DFT results

formula & symmetry & case & method & remark & result \\
\hline
tetragonal Pb₆CdS₇ (lead cadmium sulfide) & I4/mmm, #139 & - & LC-ωPBE & - & computed band gap 5.48 eV \\
rhombohedral As1 Cd1 I1 Sr1 & R-3m, #166 & +2% biaxial strain in the (0001) plane & PET-OMat-S+D3(BJ) (machine-learned potential) & without LO-TO splitting & maximum zone-center phonon frequency (no LO-TO splitting) 172 cm^-1 \\
ScTiInAl & I4/mmm & - & DFT-PBEsol & - & magnetic moment per atom 0.28 μB/atom \\
monoclinic MgCuSe₂ (magnesium copper selenide) & Cm, #8 & - & DFT-r2SCAN & without LO-TO splitting & maximum zone-center phonon frequency (no LO-TO splitting) 288 cm^-1 \\
cubic NiAlP (nickel aluminum phosphide) & F-43m, #216 & - & DFT-PBEsol & - & bulk modulus B0 147 GPa \\
Hf2Pt2Se7Te & P3m1 & - & r2SCAN+rVV10 & - & average volume per atom 24.1 Å³ per atom \\
trigonal Cs6 O1 Po2 & P-3m1, #164 & - & DFT-PBEsol & - & average volume per atom 42.6 Å³ per atom \\
hexagonal Ti₂AgZnGa₂ intermetallic & P-6m2, #187 & at 12 GPa & DFT-PBEsol & without LO-TO splitting & maximum zone-center phonon frequency (no LO-TO splitting) 285 cm^-1 \\
hexagonal C1 N1 Nb1 Ta1 & P-6m2, #187 & - & DFT-HSE06 & - & computed band gap 0.00 eV \\
tetragonal La₄Pd₃O₈ (lanthanum palladium oxide) & I4/mmm, #139 & +1.6% biaxial strain in the (001) plane & DFT-PBEsol & without LO-TO splitting & maximum zone-center phonon frequency (no LO-TO splitting) 542 cm^-1 \\
rhombohedral Mg₂CdZnO₄ (magnesium cadmium zinc oxide) & R-3m, #166 & at 15 GPa & DFT-r2SCAN & - & average volume per atom 9.6 Å³ per atom \\
tetragonal BeAg₂TiS₄ (beryllium silver titanium sulfide) & I-42m, #121 & - & DFT (LDA) & - & modulus of rigidity (Hill average) 13.76 GPa; aggregate Young's modulus Y (VRH) 39.16 GPa; elastic constant C11 102.6 GPa; elastic constant C12 79.80 GPa; elastic constant C13 74.76 GPa \\